Computed values

At the r²SCAN (k points: 12) level, O adsorbed on monolayer Re on Ni/Pd(111) under -3% strain shows an O adatom adsorption energy (1/4 ML) of -3.48 eV, an E_ads(O) from 1/4 to 1/2 ML of -3.40 eV, an incremental adsorption energy of O from 1/2 to 1 ML coverage of -3.11 eV and a perpendicular O vibrational frequency at 1/4 ML of 551 cm-1.
At the the mean of r²SCAN and BEEF-vdW level, oxygen on Pd(111) at +4% strain shows an O adatom adsorption energy (1/4 ML) of -1.52 eV, an E_ads(O) from 1/4 to 1/2 ML of -0.921 eV, a perpendicular O vibrational frequency at 1/4 ML of 390 cm-1 and a ΔE_swap of the top two layers with O adsorbed of 0.00 eV/atom.
At the PET-MAD (a learned potential) level, chemisorbed oxygen on two monolayers of Pb on Mg(0001) at +10.5% strain shows an O adatom adsorption energy (1/4 ML) of -2.59 eV, an E_ads(O) from 1/4 to 1/2 ML of -2.64 eV, an incremental adsorption energy of O from 1/2 to 1 ML coverage of -2.82 eV and a perpendicular O vibrational frequency at 1/4 ML of 265 cm-1.
According to the mean of r²SCAN and BEEF-vdW, oxygen on +4%-strained Rh_ML/Ru(0001) has an O adatom adsorption energy (1/4 ML) of -1.95 eV, a work-function change Δφ at 1/4 monolayer of 0.41 eV and a ΔE_swap of the top two layers with O adsorbed of -0.020 eV/atom.